Computed values

Compound & Symmetry & Case & Theory & Remark & Result & measured \\
\hline
LaPdPt₄ & Cmmm & - & GGA-PBEsol & - & D(E) averaged from about 0.4 eV below to about 0.4 eV above E_F 0.683 states/eV per atom; energy relative to the composition-weighted average of LaPd₅ and LaPt₅ in their P6/mmm forms 4.339 meV/atom & - \\
C₂In₂NaTl & P6̄m2 & - & GGA-PBEsol & - & D(E) averaged from about 0.4 eV below to about 0.4 eV above E_F 0.247 states/eV per atom & - \\
Au & - & - & r²SCAN & - & D(E) averaged from about 0.4 eV below to about 0.4 eV above E_F 0.308 states/eV per atom; G_H 19.09 GPa; Hill Young's modulus E_H 54.99 GPa; C11 168.3 GPa; C12 145.1 GPa; C44 26.68 GPa & shear modulus 28.5 GPa (fcc), Young's modulus 78 GPa (isotropic), C11 192.3 GPa (single crystal, 300 K, adiabatic), C12 163.8 GPa (fcc, single crystal, 298 K), C44 42 GPa (fcc, 298 K) \\
AgCu & P4/nmm & - & GGA-PBEsol & - & D(E) averaged from about 0.4 eV below to about 0.4 eV above E_F 0.280 states/eV per atom & - \\
Cu2Sb-type AsFe₂ & - & neutral arsenic vacancy (VAs), 24-atom simulation cell & revTPSS & - & D(E) averaged from about 0.4 eV below to about 0.4 eV above E_F 0.835 states/eV per atom; spin polarisation of the electronic states near the Fermi level -39.86 %; total magnetization of the cell 30.74 μ_B; highest spin magnetic moment among all atomic sites 2.692 μ_B & - \\
Zr4Ni7Ge6 & Im-3m & - & r²SCAN & - & D(E) averaged from about 0.4 eV below to about 0.4 eV above E_F 0.757 states/eV per atom & - \\
Ca2InN & Cmcm & C substituting for N, 12.5% C & GGA-PBE & doubtful & D(E) averaged from about 0.4 eV below to about 0.4 eV above E_F 0.398 states/eV per atom & - \\
Ge₄Pd₃Pt & Pm & neutral germanium antisite on the platinum site (GePt), 32-atom simulation cell & r²SCAN & - & D(E) averaged from about 0.4 eV below to about 0.4 eV above E_F 0.324 states/eV per atom & - \\
ZrPt3Si4 & Pm & - & r²SCAN & - & D(E) averaged from about 0.4 eV below to about 0.4 eV above E_F 0.420 states/eV per atom & - \\
As₄La₃Pd₃ & I4̄3d & zinc replacing palladium (ZnPd), dopant: Zn, 8.33% & GGA-PBEsol & - & D(E) averaged from about 0.4 eV below to about 0.4 eV above E_F 0.701 states/eV per atom & - \\
C₂La & Fmmm & - & r²SCAN & - & D(E) averaged from about 0.4 eV below to about 0.4 eV above E_F 0.332 states/eV per atom & - \\
N₂WZr & P6̄m2 & neutral tungsten vacancy (VW), 32-atom simulation cell & GGA-PBEsol & - & D(E) averaged from about 0.4 eV below to about 0.4 eV above E_F 0.388 states/eV per atom & - \\